First-principles data

In-Ga-Zn oxide (amorphous, 1:2:1 metal atomic ratio), O atom (neighbours Ga at 1.83 Å (which has 4 O), Zn at 1.96 Å (5 O), In at 2.14 Å (5 O)), pristine structure from quench run 3, 1 eV line broadening, absolute energy scale set by the measured peak of ZnO by LAK with a full core hole on r²SCAN geometries (remark: not checked against measurements; a learned potential made the glass) → peak cross-section of the O K-edge absorption (1st of 4 peaks) 1.03 Mb, peak cross-section of the O K-edge absorption (2nd of 4 peaks) 0.89 Mb, peak cross-section of the O K-edge absorption (3rd of 4 peaks) 0.71 Mb, peak cross-section of the O K-edge absorption (4th of 4 peaks) 0.43 Mb
amorphous InGaZnO4 of low density (4.75 g/cm³), O atom (neighbours Ga at 1.82 Å (which has 4 O), Zn at 1.95 Å (4 O), In at 2.08 Å (5 O)), defect-free, quenched sample 4, 1 eV broadening, energy scale calibrated to ZnO's measured peak by r²SCAN with half a core hole (remark: not checked against measurements; a learned potential made the glass) → peak cross-section of the O K-edge absorption (1st of 4 peaks) 1.02 Mb, peak cross-section of the O K-edge absorption (2nd of 4 peaks) 0.90 Mb, peak cross-section of the O K-edge absorption (3rd of 4 peaks) 0.88 Mb, peak cross-section of the O K-edge absorption (4th of 4 peaks) 0.73 Mb
In-Ga-Zn oxide (amorphous, 5:1:3 metal atomic ratio), O atom (neighbours In at 2.03 Å (which has 6 O), In at 2.08 Å (6 O), Zn at 2.11 Å (5 O), In at 2.27 Å (6 O)), pristine structure from quench run 2, 1 eV line broadening, absolute energy scale set by the measured peak of ZnO by LAK with a full core hole on r²SCAN geometries (remark: not checked against measurements; a learned potential made the glass) → peak cross-section of the O K-edge absorption (1st of 4 peaks) 1.01 Mb, peak cross-section of the O K-edge absorption (2nd of 4 peaks) 0.75 Mb, peak cross-section of the O K-edge absorption (3rd of 4 peaks) 0.57 Mb, peak cross-section of the O K-edge absorption (4th of 4 peaks) 0.59 Mb
amorphous In-Ga-Zn oxide (In:Ga:Zn = 4:2:3), O atom (neighbours In at 2.05 Å (which has 4 O), In at 2.07 Å (6 O), In at 2.10 Å (5 O); 2.6 Å from the defect) at an O vacancy (charge 0; the missing O was bonded to 1 In, 1 Ga and 1 Zn; nearest metals Ga at 1.5 Å, Zn at 1.6 Å, In at 2.1 Å, In at 3.2 Å and In at 3.4 Å), 1 eV broadening, energy scale calibrated to ZnO's measured peak by LAK with a full core hole on r²SCAN geometries (remark: not checked against measurements; a learned potential made the glass) → peak cross-section of the O K-edge absorption (1st of 4 peaks) 1.00 Mb, peak cross-section of the O K-edge absorption (2nd of 4 peaks) 0.54 Mb, peak cross-section of the O K-edge absorption (3rd of 4 peaks) 0.67 Mb, peak cross-section of the O K-edge absorption (4th of 4 peaks) 0.40 Mb
In-Ga-Zn oxide (amorphous, 1:1:4 metal atomic ratio), O atom (neighbours Ga at 1.91 Å (which has 4 O), Zn at 1.93 Å (4 O), Zn at 1.95 Å (4 O), Zn at 2.00 Å (3 O)), pristine structure from quench run 1, 1 eV line broadening, absolute energy scale set by the measured peak of ZnO by r²SCAN with a full core hole (remark: not checked against measurements; a learned potential made the glass) → peak cross-section of the O K-edge absorption (1st of 3 peaks) 1.25 Mb, peak cross-section of the O K-edge absorption (2nd of 3 peaks) 0.94 Mb, peak cross-section of the O K-edge absorption (3rd of 3 peaks) 0.44 Mb
In2O3 with an amorphous structure, O atom (neighbours In at 2.08 Å (which has 4 O), In at 2.19 Å (4 O), In at 2.24 Å (5 O), In at 2.29 Å (7 O); 2.55 Å from the defect) at an O vacancy (charge 0; the missing O was bonded to 3 In; nearest metals In at 1.8 Å, In at 1.8 Å, In at 2.5 Å, In at 3.4 Å and In at 3.7 Å), spectral broadening 1 eV, measured ZnO peak used as the energy calibration standard by r²SCAN with a full core hole (remark: not checked against measurements; a learned potential made the glass) → peak cross-section of the O K-edge absorption (1st of 3 peaks) 1.09 Mb, peak cross-section of the O K-edge absorption (2nd of 3 peaks) 0.60 Mb, peak cross-section of the O K-edge absorption (3rd of 3 peaks) 0.47 Mb
amorphous In-Ga oxide (In:Ga = 3:1), O atom (neighbours Ga at 1.90 Å (which has 4 O), In at 2.11 Å (5 O), In at 2.25 Å (6 O), In at 2.33 Å (6 O)), defect-free, quenched sample 3, 1 eV broadening, energy scale calibrated to ZnO's measured peak by r²SCAN with half a core hole (remark: not checked against measurements; a learned potential made the glass) → peak cross-section of the O K-edge absorption (1st of 2 peaks) 1.33 Mb, peak cross-section of the O K-edge absorption (2nd of 2 peaks) 1.05 Mb
In-Ga-Zn oxide (amorphous, 1:3:2 metal atomic ratio), O atom (neighbours Ga at 1.82 Å (which has 5 O), Zn at 1.91 Å (4 O), Zn at 2.07 Å (5 O)), pristine structure from quench run 4, 1 eV line broadening, absolute energy scale set by the measured peak of ZnO by r²SCAN with a full core hole (remark: not checked against measurements; a learned potential made the glass) → peak cross-section of the O K-edge absorption (1st of 4 peaks) 1.09 Mb, peak cross-section of the O K-edge absorption (2nd of 4 peaks) 0.87 Mb, peak cross-section of the O K-edge absorption (3rd of 4 peaks) 0.80 Mb, peak cross-section of the O K-edge absorption (4th of 4 peaks) 0.40 Mb
amorphous In-Ga-Zn oxide (In:Ga:Zn = 3:1:2), O atom (neighbours Ga at 1.86 Å (which has 5 O), Zn at 1.96 Å (4 O), In at 2.08 Å (6 O); 2.16 Å from the defect) at an O vacancy (charge +2; the missing O was bonded to 2 In and 1 Ga; nearest metals In at 2.2 Å, In at 2.5 Å, Ga at 3.0 Å, Ga at 3.1 Å and In at 3.3 Å), 1 eV broadening, energy scale calibrated to ZnO's measured peak by LAK with a full core hole on r²SCAN geometries (remark: not checked against measurements; a learned potential made the glass; includes a lasting rearrangement of the glass) → peak cross-section of the O K-edge absorption (1st of 2 peaks) 0.98 Mb, peak cross-section of the O K-edge absorption (2nd of 2 peaks) 0.72 Mb
a-InZnO (In:Zn = 1:3), O atom (neighbours Zn at 1.96 Å (which has 4 O), Zn at 2.05 Å (4 O), In at 2.07 Å (5 O), Zn at 2.36 Å (5 O), Zn at 2.44 Å (5 O)), pristine structure from quench run 2, 1 eV line broadening, absolute energy scale set by the measured peak of ZnO by r²SCAN with a full core hole (remark: not checked against measurements; a learned potential made the glass) → peak cross-section of the O K-edge absorption (1st of 2 peaks) 0.92 Mb, peak cross-section of the O K-edge absorption (2nd of 2 peaks) 0.40 Mb
In-Ga-Zn oxide (amorphous, 1:3:6 metal atomic ratio), O atom (neighbours Ga at 1.87 Å (which has 4 O), Zn at 1.97 Å (4 O), Zn at 1.97 Å (4 O), Zn at 2.25 Å (5 O)), pristine structure from quench run 2, 1 eV line broadening, absolute energy scale set by the measured peak of ZnO by r²SCAN with half a core hole (remark: not checked against measurements; a learned potential made the glass) → peak cross-section of the O K-edge absorption (1st of 3 peaks) 1.15 Mb, peak cross-section of the O K-edge absorption (2nd of 3 peaks) 1.00 Mb, peak cross-section of the O K-edge absorption (3rd of 3 peaks) 0.78 Mb
amorphous In-Ga-Zn oxide (In:Ga:Zn = 2:1:1), O atom (neighbours Ga at 1.96 Å (which has 4 O), In at 2.12 Å (5 O), Zn at 2.13 Å (4 O), In at 2.16 Å (5 O)), defect-free, quenched sample 2, 1 eV broadening, energy scale calibrated to ZnO's measured peak by r²SCAN with half a core hole (remark: not checked against measurements; a learned potential made the glass) → peak cross-section of the O K-edge absorption (1st of 4 peaks) 0.80 Mb, peak cross-section of the O K-edge absorption (2nd of 4 peaks) 1.23 Mb, peak cross-section of the O K-edge absorption (3rd of 4 peaks) 1.13 Mb, peak cross-section of the O K-edge absorption (4th of 4 peaks) 0.50 Mb
In-Ga-Zn oxide (amorphous, 5:1:6 metal atomic ratio), O atom (neighbours Zn at 1.94 Å (which has 3 O), In at 2.09 Å (6 O), In at 2.16 Å (6 O); 3.1 Å from the defect) at an O vacancy (charge 0; the missing O was bonded to 1 In, 1 Ga and 1 Zn; nearest metals Zn at 1.5 Å, Ga at 1.7 Å, In at 2.7 Å, Zn at 3.2 Å and Zn at 3.4 Å), spectral broadening 1 eV, measured ZnO peak used as the energy calibration standard by LAK with a full core hole on r²SCAN geometries (remark: not checked against measurements; a learned potential made the glass; it may ionize in a larger cell) → peak cross-section of the O K-edge absorption (1st of 5 peaks) 0.70 Mb, peak cross-section of the O K-edge absorption (2nd of 5 peaks) 0.66 Mb, peak cross-section of the O K-edge absorption (3rd of 5 peaks) 0.84 Mb, peak cross-section of the O K-edge absorption (4th of 5 peaks) 0.83 Mb, peak cross-section of the O K-edge absorption (5th of 5 peaks) 0.35 Mb
amorphous In-Ga-Zn oxide (In:Ga:Zn = 2:1:2), O atom (neighbours Zn at 2.00 Å (which has 4 O), In at 2.05 Å (6 O), In at 2.09 Å (5 O)), defect-free, quenched sample 3, 1 eV broadening, energy scale calibrated to ZnO's measured peak by r²SCAN with half a core hole (remark: not checked against measurements; a learned potential made the glass) → peak cross-section of the O K-edge absorption (1st of 3 peaks) 0.81 Mb, peak cross-section of the O K-edge absorption (2nd of 3 peaks) 0.86 Mb, peak cross-section of the O K-edge absorption (3rd of 3 peaks) 0.46 Mb
a-InGaO (In:Ga = 1:1), O atom (neighbours Ga at 1.95 Å (which has 5 O), In at 2.08 Å (5 O), In at 2.27 Å (6 O), In at 2.39 Å (6 O)), pristine structure from quench run 2, 1 eV line broadening, absolute energy scale set by the measured peak of ZnO by LAK with a full core hole on r²SCAN geometries (remark: not checked against measurements; a learned potential made the glass) → peak cross-section of the O K-edge absorption (1st of 3 peaks) 1.04 Mb, peak cross-section of the O K-edge absorption (2nd of 3 peaks) 0.77 Mb, peak cross-section of the O K-edge absorption (3rd of 3 peaks) 0.60 Mb
In-Ga-Zn oxide (amorphous, 10:1:1 metal atomic ratio), O atom (neighbours In at 2.08 Å (which has 5 O), In at 2.19 Å (5 O), In at 2.21 Å (5 O), In at 2.27 Å (5 O)), pristine structure from quench run 1, 1 eV line broadening, absolute energy scale set by the measured peak of ZnO by LAK with a full core hole on r²SCAN geometries (remark: not checked against measurements; a learned potential made the glass) → peak cross-section of the O K-edge absorption (1st of 2 peaks) 0.95 Mb, peak cross-section of the O K-edge absorption (2nd of 2 peaks) 0.79 Mb